| formula | space group | case | theory | remark | result |
|---|---|---|---|---|---|
| gaseous SiMe | - | name: methylsilicon | ωB97M-V without VV10//ωB97X-D3(BJ) | - | dipole moment μ 1.07 D |
| α-Al2O3 | R-3c | nitrogen–fluorine complex (N_O–F_O), charge 0, C1 symmetry, atom: the defect's N, with 4 Al as neighbours | r2SCAN meta-GGA | - | largest eigenvalue of the on-site force-constant matrix (all other atoms held fixed) 37.3 eV/Å²; self-force constant along the middle principal axis with the rest of the lattice frozen 28.2 eV/Å²; minimum principal value of the onsite force-constant tensor Φii (all other atoms clamped) 17.6 eV/Å² |
| Ir(Me-amd)(CO)2 adsorbed on Si-terminated IrSi(011) (axes b < a < c) | - | Me-amd: N,N'-dimethylacetamidinate | rev-vdW-DF2 | this method missed its lab check | adsorbate binding energy (negative = attractive) -3.57 eV; energy of formation from Ir(s), CH4(g), NH3(g), H2O(g) and H2(g) 5.52 eV |
| N on O's site in amorphous In-Ga-Zn oxide (In:Ga:Zn = 2:3:1) | - | at an O site originally bonded to Ga at 1.85 Å, Ga at 2.02 Å, In at 2.09 Å, Fermi level at the conduction band minimum, against ½N2 and ½O2 | HSE06 (relaxed in HSE06) | a learned potential made the glass; not checked against measurements, and a related check on crystals missed; one site in one model; includes a lasting rearrangement of the glass | defect formation energy, q = -1 3.81 eV |